Simulation summary

Formula; Space group; Functional; Remark; Highest zone-center phonon [cm⁻¹]
Ni2PdCo2; I4/mmm; EAM (force field); without LO-TO splitting; 294
Ti8Si; I4/mmm; PBEsol; without LO-TO splitting; 316
CaMg5La4; P4/mmm; PBEsol; without LO-TO splitting; 205
Cu2Au3; C2/m; EAM (force field); without LO-TO splitting; 186
WTa11; Cmmm; EAM (force field); without LO-TO splitting; 166
Al3NiPt; P3m1; PET-OMat-S (machine-learned potential); without LO-TO splitting; 370
SnGeSSe; P21/m; LDA; without LO-TO splitting; 271
TlBeCl3; C2/m; PBEsol; without LO-TO splitting; 618